| crystal | space group | theory | result |
|---|---|---|---|
| CuLuSe₂ | P2/m, no. 10 | hybrid DFT (HSE06) | calculated electronic band gap 1.62 eV |
| AsI₃Li₆ | P6₃mc, no. 186 | r2SCAN+D4 | magnetization M 0.00 μ_B/atom |
| KO₆U₂ | Fm3̄m, no. 225 | r2SCAN+U | calculated density 6.71 g/cm^3; energy above the convex hull of competing phases 43 meV/atom |
| Cs₂F₆HgRh | Fm3̄m, no. 225 | DFT (r2SCAN) | magnetization M 0.00 μ_B/atom |